DFT results

AgCuB2S2Se2 [C2] was studied in LDA (remark: doubtful: it includes the strain energy of another functional's geometry), where its ΔHf equals -0.22 eV/atom. Within MACE-MPA-0 (machine-learned potential), Fe2YMg2 [I4/mmm] is found to have a ΔHf of 0.18 eV/atom. Within GAM, MgBe7S5Se3 [P3m1] is found to have a ΔHf of -0.42 eV/atom. Within r2SCAN+rVV10, WNbZrN3 [P-3m1] is found to have a ΔHf of -1.11 eV/atom. AlKS3 [Cmc2_1] was studied in PET-OMAD-S (machine-learned potential), where its ΔHf equals -0.77 eV/atom. Mg4CsP2As [P4/mmm] was studied in optB88-vdW, where its ΔHf equals -0.80 eV/atom. TaTl2NaO4 [Cm] was studied in N12, where its ΔHf equals -1.81 eV/atom. Within PBEsol, Cd4Te3O [P-43m] is found to have a ΔHf of -0.43 eV/atom.